formula	system	theory	remark	result
bare α-Al₂O₃ (0001) substrate	C atom (bonded to 3 H and C; one of 2 alike) of intact adsorbed iPrOH, coverage 0.73 × 10¹⁴ cm⁻²	r2SCAN+rVV10	-	internuclear distance of the carbon-hydrogen bond 1.09 angstrom; carbon–carbon bond length 1.51 angstrom; Δz above the uppermost heavy atom of the adsorbate-free surface 2.9 angstrom
(101)-oriented α-cristobalite SiO₂ with a single-silanol surface concentration of 4.9 × 10¹⁴ cm⁻²	C atom (in a molecule with no bond to the surface; bonded to H and 2 N; C-N 1.33 Å) of intact adsorbed 1,2,4-triazole, coverage 0.61 × 10¹⁴ cm⁻²	r2SCAN+rVV10	-	internuclear distance of the carbon-hydrogen bond 1.08 angstrom; Δz above the uppermost heavy atom of the adsorbate-free surface 1.3 angstrom
hydroxylated m-HfO₂(1̄11) slab with 2.3 singly coordinated and 2.3 bridge-bonded OH groups per nm² of surface	C atom (in C3H7Cl2Si; bonded to 3 H and C) of the adsorbed product of the step O-H* + Si(nPr)Cl3 → O-Si(nPr)Cl2* + HCl, coverage 0.76 × 10¹⁴ cm⁻²	r2SCAN+rVV10	the product may have lower forms	internuclear distance of the carbon-hydrogen bond 1.09 angstrom; carbon–carbon bond length 1.53 angstrom; Δz above the uppermost heavy atom of the adsorbate-free surface 4.4 angstrom
Ir(111)-(2×2) with 0.25 ML of O in fcc sites	C atom (in C2H5; bonded to 2 H and C, and to Ir of the surface) of reacted GaEt3 (split into C2H5Ga (on Ir and O), C2H5 (on O) and C2H5 (on Ir)), coverage 0.98 × 10¹⁴ cm⁻²	r2SCAN+rVV10	other products may be lower	internuclear distance of the carbon-hydrogen bond 1.09 angstrom; carbon–carbon bond length 1.51 angstrom; adsorbate–surface C–Ir bond length 2.13 angstrom; Δz above the uppermost heavy atom of the adsorbate-free surface 1.0 angstrom
clean Si(100)-p(2×2) surface with asymmetric dimers	C atom (bonded to 3 H and C; one of 4 alike) of intact adsorbed Si(OEt)4, coverage 0.85 × 10¹⁴ cm⁻²	r2SCAN+rVV10	at best metastable, as a reacted form is lower	internuclear distance of the carbon-hydrogen bond 1.09 angstrom; carbon–carbon bond length 1.51 angstrom; Δz above the uppermost heavy atom of the adsorbate-free surface 2.3 angstrom
clean RuAl(110) slab	C atom (in C2H6Si; bonded to 3 H and Si; one of 2 alike) of reacted SiMe3Cl (split into C2H6Si (on Ru), CH3 (on Ru) and Cl (on Al and Ru)), coverage 1.00 × 10¹⁴ cm⁻²	r2SCAN+rVV10	other products may be lower	internuclear distance of the carbon-hydrogen bond 1.09 angstrom; internuclear distance of the carbon-silicon bond 1.89 angstrom; Δz above the uppermost heavy atom of the adsorbate-free surface 3.3 angstrom
bare Ru(0001)	C atom (in C14H16Ru; bonded to 3 H and C; one of 2 alike) of reacted Ru(EtCp)2 (split into C14H16Ru (on Ru) and 2 × H (on Ru)), coverage 0.99 per nm²	r2SCAN+rVV10	other products may be lower	internuclear distance of the carbon-hydrogen bond 1.09 angstrom; carbon–carbon bond length 1.53 angstrom; Δz above the uppermost heavy atom of the adsorbate-free surface 4.7 angstrom
a-Si₃N₄ surface at coverages of 4.3 nm⁻² for NH₂ and 4.3 nm⁻² for NH	C atom (in C9H10O2Ru; bonded to H, 2 C and Ru; one of 5 alike) of reacted RuCpEt(CO)2 (inserted into a surface Si-N bond), coverage 0.86 × 10¹⁴ cm⁻²	r2SCAN+rVV10	one small patch, and a learned potential made the glass; the surface is metastable, as it has a lower form; other products may be lower	internuclear distance of the carbon-hydrogen bond 1.08 angstrom; length of the shortest carbon–carbon bond 1.42 angstrom; longest C-C bond distance 1.43 angstrom; internuclear distance of the carbon-ruthenium bond 2.29 angstrom; Δz above the uppermost heavy atom of the adsorbate-free surface 2.3 angstrom
Mo(110), with half a layer of O in threefold hollows (2×1)	C atom (bonded to H and 2 C; C-C 1.37 to 1.44 Å; one of 2 alike) of intact adsorbed MgCp2, coverage 0.89 per nm²	r2SCAN+rVV10	partly dissociated, with a bond stretched by over 18%	internuclear distance of the carbon-hydrogen bond 1.08 angstrom; Δz above the uppermost heavy atom of the adsorbate-free surface 2.8 angstrom
bare W(110)	C atom (bonded to 2 H, C and S) of intact adsorbed HexSH, coverage 0.88 per nm²	r2SCAN+rVV10	at best metastable, as a reacted form is lower	internuclear distance of the carbon-hydrogen bond 1.09 angstrom; carbon–carbon bond length 1.52 angstrom; internuclear distance of the carbon-sulfur bond 1.84 angstrom; Δz above the uppermost heavy atom of the adsorbate-free surface 3.4 angstrom
clean InP(110) slab	C atom (in CH3; bonded to 3 H, and to In of the surface) of reacted GaMe3 (split into C2H6Ga (on P) and CH3 (on In)), coverage 0.68 × 10¹⁴ cm⁻²	r2SCAN+rVV10	other products may be lower	internuclear distance of the carbon-hydrogen bond 1.09 angstrom; adsorbate–surface C–In bond length 2.17 angstrom; Δz above the uppermost heavy atom of the adsorbate-free surface 1.7 angstrom
clean TiN(100) slab	C atom (bonded to 3 H and Al) of intact adsorbed AlMe3, coverage 0.86 × 10¹⁴ cm⁻²	r2SCAN+rVV10	-	internuclear distance of the carbon-hydrogen bond 1.10 angstrom; internuclear distance of the carbon-aluminum bond 1.98 angstrom; Δz above the uppermost heavy atom of the adsorbate-free surface 2.9 angstrom